Computed values

We ran PBEsol on Ni<sub>2</sub>N in Pbcn, No. 60 and found that its DOS within ~0.4 eV of E<sub>F</sub> is 0.909 states/eV per atom, its Hill-averaged shear modulus G<sub>H</sub> is 35.91 GPa, its Hill-averaged Young's modulus is 102.6 GPa, its Poisson's ratio (Voigt–Reuss–Hill average) is 0.428, its longitudinal wave velocity of the polycrystalline aggregate is 6.030 km/s and its transverse sound velocity v<sub>t</sub> of the polycrystalline aggregate is 2.136 km/s.